Simulation summary

Formula; Space group; Functional; Result
AcLaTl₂S₄; #10; r²SCAN + SOC; "spin splitting of the valence band 0.00 meV; coefficient α of the SOC-induced valence-band spin splitting 0.00 eV Å; spin-orbit-induced spin splitting in the conduction band 0.00 meV; linear spin-splitting coefficient of the conduction band 0.00 eV Å"
Rb2Pb(CO3)2; R-3m; r²SCAN + SOC; "spin splitting of the valence band 0.00 meV; coefficient α of the SOC-induced valence-band spin splitting 0.00 eV Å; spin-orbit-induced spin splitting in the conduction band 0.00 meV; linear spin-splitting coefficient of the conduction band 0.00 eV Å"
Fr2(NH3)H2; Cm; r²SCAN + SOC; "spin splitting of the valence band 13 meV; coefficient α of the SOC-induced valence-band spin splitting 0.19 eV Å; spin-orbit-induced spin splitting in the conduction band 53 meV"
C₂₂H₂₄Cl₂N₂O₄; #2; r²SCAN + SOC; "spin splitting of the valence band 0.00 meV; coefficient α of the SOC-induced valence-band spin splitting 0.00 eV Å; spin-orbit-induced spin splitting in the conduction band 0.00 meV; linear spin-splitting coefficient of the conduction band 0.00 eV Å"
Ga₇S₁₀; #155; r²SCAN + SOC; "spin splitting of the valence band 5 meV; spin-orbit-induced spin splitting in the conduction band 17 meV"
Ca₄Li₂Si₄O₁₃; #2; r²SCAN + SOC; "spin splitting of the valence band 0.00 meV; coefficient α of the SOC-induced valence-band spin splitting 0.00 eV Å; spin-orbit-induced spin splitting in the conduction band 0.00 meV; linear spin-splitting coefficient of the conduction band 0.00 eV Å"
PdCuRbS₅; #11; r²SCAN + SOC; "spin splitting of the valence band 0.00 meV; coefficient α of the SOC-induced valence-band spin splitting 0.00 eV Å; spin-orbit-induced spin splitting in the conduction band 0.00 meV; linear spin-splitting coefficient of the conduction band 0.00 eV Å"
TiGaCsO₄; #8; r²SCAN + SOC; "spin splitting of the valence band 3 meV; spin-orbit-induced spin splitting in the conduction band 2 meV"